According to DFT (r2SCAN), AlO₄V₂ (Fd3̄m, No. 227) has a D_calc of 4.57 g/cc, an energy above the lowest-energy combination of other phases of -43 meV/atom, a cohesive energy per atom of 6.30 eV atom⁻¹ and an electronic DOS g(E_F) of 0.16 per eV per atom.
At the DFT (r2SCAN) level, BV (Pnma, No. 62) shows a D_calc of 5.70 g/cc, an energy above the lowest-energy combination of other phases of 8 meV/atom, a cohesive energy per atom of 6.32 eV atom⁻¹ and an electronic DOS g(E_F) of 0.24 per eV per atom. Measurements on BV (orthorhombic, Cmcm) find a density of 5.6 g/cm³ (theoretical density).
According to DFT (r2SCAN), As₂Rh₃Sr (Imma, No. 74) has a D_calc of 8.50 g/cc, an energy above the lowest-energy combination of other phases of 51 meV/atom, a cohesive energy per atom of 4.69 eV atom⁻¹ and an electronic DOS g(E_F) of 0.56 per eV per atom.
At the DFT (LDA) level, Pt₂Te₃ (R3̄m, No. 166) shows a D_calc of 11.20 g/cc, an energy above the lowest-energy combination of other phases of -2 meV/atom and an electronic DOS g(E_F) of 0.27 per eV per atom.
At the r2SCAN+rVV10 level, CrO₄Pb (Pnma, No. 62) shows a D_calc of 6.40 g/cc, an energy above the lowest-energy combination of other phases of 19 meV/atom and a cohesive energy per atom of 4.82 eV atom⁻¹. In experiments on it, the density is 6.21 g/cm³ (orthorhombic). In experiments on CrO4Pb (P21/c), the cohesive energy is 4.3516 eV per atom (298.15 K, atomisation enthalpy at 298 K).
According to r2SCAN+rVV10, MgPdTe (F-43m) has a D_calc of 6.75 g/cc, an energy above the lowest-energy combination of other phases of 28 meV/atom, a cohesive energy per atom of 3.66 eV atom⁻¹ and an electronic DOS g(E_F) of 0.03 per eV per atom.
According to r2SCAN+rVV10, Cu₂HgSe₂SiTe₂ (Fmm2, No. 42) has a D_calc of 6.41 g/cc, an energy above the lowest-energy combination of other phases of 37 meV/atom and a cohesive energy per atom of 3.23 eV atom⁻¹.
According to DFT (r2SCAN), As₂BaGa₂ (P2/m, No. 10) has a D_calc of 5.44 g/cc, an energy above the lowest-energy combination of other phases of 22 meV/atom and a cohesive energy per atom of 3.47 eV atom⁻¹. Experimentally, As2BaGa2 (phase not stated) has a density of 5.53 g/cm³ (200 K, calculated from X-ray cell).
At the DFT (r2SCAN) level, La3Al5O12 (Ia-3d) shows a D_calc of 5.18 g/cc, an energy above the lowest-energy combination of other phases of 70 meV/atom and a cohesive energy per atom of 6.66 eV atom⁻¹.
According to DFT-PBEsol, RhSc₃Si₃ (Pnma, No. 62) has a D_calc of 4.57 g/cc, an energy above the lowest-energy combination of other phases of -11 meV/atom and an electronic DOS g(E_F) of 0.56 per eV per atom.
According to r2SCAN+rVV10, Cl₅DyTl₂ (Pnma, No. 62) has a D_calc of 5.77 g/cc and an energy above the lowest-energy combination of other phases of -43 meV/atom.
According to DFT (r2SCAN), MgTe2O5 (Pbcn) has a D_calc of 5.11 g/cc, an energy above the lowest-energy combination of other phases of 10 meV/atom and a cohesive energy per atom of 4.16 eV atom⁻¹.
At the r2SCAN+rVV10 level, BiScO3 (C2/c) shows a D_calc of 7.40 g/cc, an energy above the lowest-energy combination of other phases of 19 meV/atom and a cohesive energy per atom of 5.67 eV atom⁻¹.
According to DFT (r2SCAN), AgSiY (P6̄2m, No. 189) has a D_calc of 6.23 g/cc, an energy above the lowest-energy combination of other phases of -41 meV/atom, a cohesive energy per atom of 4.53 eV atom⁻¹ and an electronic DOS g(E_F) of 0.13 per eV per atom.
According to DFT (r2SCAN), Al₈CoZr₂ (P4/mmm, No. 123) has a D_calc of 4.22 g/cc, an energy above the lowest-energy combination of other phases of 3 meV/atom, a cohesive energy per atom of 4.58 eV atom⁻¹ and an electronic DOS g(E_F) of 0.27 per eV per atom.
At the DFT (r2SCAN) level, Ge₃Ni₂Sc₂ (Cmcm, No. 63) shows a D_calc of 6.42 g/cc, an energy above the lowest-energy combination of other phases of 16 meV/atom, a cohesive energy per atom of 4.85 eV atom⁻¹ and an electronic DOS g(E_F) of 0.44 per eV per atom.